First-principles data

Calculations on fluorine at an interstitial site next to oxygen at an interstitial site (F_i–O_i) in Si (charge -1, Cs symmetry, local vibrational mode: the 2nd highest of 2) with RPBE at r2SCAN's lattice yield a vibrational wavenumber in the harmonic approximation using a cell with 64 sites and a single k point of 639 1/cm.
With ωB97X-D3(BJ), we obtain for gaseous SbF2Br (name: bromodifluoroantimony) a harmonic wave number ν̃ of vibration 1 of 6 in order of increasing energy of 143 1/cm, a harmonic wave number ν̃ of vibration 2 of 6 in order of increasing energy of 165 1/cm, a harmonic wave number ν̃ of vibration 3 of 6 in order of increasing energy of 219 1/cm, a harmonic wave number ν̃ of vibration 4 of 6 in order of increasing energy of 286 1/cm, a harmonic wave number ν̃ of vibration 5 of 6 in order of increasing energy of 637 1/cm and a harmonic wave number ν̃ of vibration 6 of 6 in order of increasing energy of 654 1/cm.
With r2SCAN+rVV10, we obtain for the band of the antisymmetric Hf-Cl stretch of Cl bonded to Hf (2 modes per cell) at the reacting site after the step Ge-H* + HfCl4 → Ge-HfCl3* + HCl on Ge(111) with each topmost Ge atom capped by a single H (1.2 nm² cell) (remark: the product may have lower forms) an intensity-weighted centroid of the harmonic frequencies of 397 1/cm.
Calculations on a carbon-on-sulfur substitution next to a titanium-on-molybdenum substitution (C_S–Ti_Mo) in molybdenite (MoS2) (space group P63/mmc) (2H polytype, at the measured lattice, charge -1, Cs symmetry, local vibrational mode: the 3rd highest of 3) with PBEsol (remark: may lie within the host's longitudinal optical band) yield a vibrational frequency in the harmonic approximation of 499 1/cm.
Calculations on the band of the N-H stretch of NH bonded to Hf and Si (one mode per cell) at the reacting site after the step N-H* + HfCl4 → N-HfCl3* + HCl on NH2-functionalized (101) face of α-cristobalite SiO2 (4.9 groups/nm²) (1.6 nm² cell) with r2SCAN+rVV10 (remark: such values missed their lab check in r2SCAN+rVV10; one of several forms of this termination; the product may have lower forms) yield a vibrational frequency in the harmonic approximation of 3396 1/cm, a 0→1 transition wavenumber (Morse oscillator estimate) of 3239 1/cm and a harmonic frequency with H replaced by D of 2478 1/cm.
Calculations on a boron-on-germanium substitution next to hydrogen at an interstitial site (B_Ge–H_i) in zinc blende SiGe (an ordered alloy, charge 0, C3v symmetry, local vibrational mode: the highest of 6, an asymmetric B-H-Si stretch) with r2SCAN (remark: rough, as the stretch pulls hard on its neighbours) yield a vibrational frequency in the harmonic approximation of 1875 1/cm, a vibrational wavenumber in the harmonic approximation using a cell with 64 sites and a single k point of 1874 1/cm and a harmonic frequency with the defect's H replaced by D of 1338 1/cm.
With PBEsol at r2SCAN's lattice, we obtain for a carbon-on-oxygen substitution next to a nitrogen-on-oxygen substitution (C_O–N_O) in m-HfO2 (charge +3, at a 3-fold site of O, C1 symmetry, local vibrational mode: the only one, mainly a stretch of N-C) (remark: its lab check passed, but had no case like this) a vibrational frequency in the harmonic approximation of 1996 1/cm.
With r2SCAN+rVV10, we obtain for a gain peak (mostly the antisymmetric C-H stretch of CH3 bonded to C) in the infrared difference spectrum (after less before, reacting groups only, field normal to the surface, 20 cm-1 line width) of the step Hf(NEtMe)4 → Hf(NEtMe)3* + NEtMe* on β-Si3N4(0001) with no adsorbed species (1.5 nm² cell) (remark: such values missed their lab check in r2SCAN+rVV10; the product may have lower forms) a vibrational frequency in the harmonic approximation of 3095 1/cm.